According to DFT-HSE06, LaAu2GaO4 [C2/m, #12] has an average Ga-site bond length (6 nearest neighbors) of 2.076 Å.